DFT results

compound & symmetry & theory & result \\
\hline
Al₃InP₄ & P4̄3m & DFT (PBEsol) & mass density 3.076 g/cm^3; mean nearest-neighbor separation 2.395 angstrom; cell parameter a 5.567 angstrom; average distance from the P site to its 4 nearest neighbors 2.412 angstrom \\
Al₄As₃Sb & P4̄3m & PET-OMAD-S (machine-learned potential) & incompressibility 62 GPa \\
RhNiAg2 & P4/mmm & DFT (PBEsol) & polycrystalline P-wave velocity 4.756 km/s; speed of sound (shear waves, polycrystal) 2.294 km/s; Debye temperature derived from elastic moduli 316.6 K \\
antifluorite Cl₆K₂Pt & - & PET-MAD-S 1.6 (machine-learned potential) & Hill-averaged shear modulus G_H 8.50 GPa; modulus of elasticity (Hill average) 21.67 GPa; elastic stiffness coefficient c11 25.44 GPa; elastic stiffness coefficient c12 11.30 GPa; elastic stiffness coefficient c44 9.62 GPa; Poisson's ratio (Voigt–Reuss–Hill average) 0.275 \\